First-principles data

We ran r2SCAN meta-GGA on the (0 0 1) surface plane of Li$_{2}$Pd$_{2}$Be [Pm] and found that its surface energy per unit area is 0.93 J m-2. We ran r²SCAN+rVV10 on the (10$\bar{1}$1) surface plane of Cs$_{2}$Au [P6$_{3}$/mmc] (remark: perhaps lowered by a distortion) and found that its surface energy per unit area is 0.06 J m-2. When the (0 1 1) surface plane of tin dioxide (SnO$_{2}$) [Pbcn] is calculated with r²SCAN+rVV10, the surface energy per unit area is 1.79 J m-2. When the (100) surface of TiAuAl2 [P4/mmm] is calculated with r2SCAN meta-GGA, the surface energy per unit area is 1.83 J m-2. When the (10-1) surface of Ni4GeAs [P21/m] (no spin) is calculated with r2SCAN meta-GGA, the surface energy per unit area is 1.14 J m-2. When the (100) surface of Na3TaS4 [P-421c] is calculated with r2SCAN meta-GGA, the surface energy per unit area is 0.26 J m-2. When the (0 0 1) surface plane of Ti$_{9}$N$_{10}$ [Cmmm] is calculated with r2SCAN meta-GGA, the surface energy per unit area is 1.39 J m-2. We ran DFT-LDA on the (0 0 1) surface plane of Ni$_{8}$P [Cmmm] and found that its surface energy per unit area is 2.54 J m-2. We ran GGA-PBEsol on the (3 1 $\bar{2}$) surface plane of La$_{4}$YON$_{4}$ [C2/m] and found that its surface energy per unit area is 0.75 J m-2. When the (21$\bar{3}$0) surface plane of Ni$_{2}$TaSi [P6$_{3}$/mmc] (no spin) is calculated with GGA-PBEsol, the surface energy per unit area is 2.78 J m-2. We ran r2SCAN meta-GGA on the (100) surface of ErY2CuO6 [C2/m] (remark: may be polar) and found that its surface energy per unit area is 1.35 J m-2. We ran r2SCAN meta-GGA on the (110) surface of HfAu [P4/nmm] and found that its surface energy per unit area is 1.63 J m-2.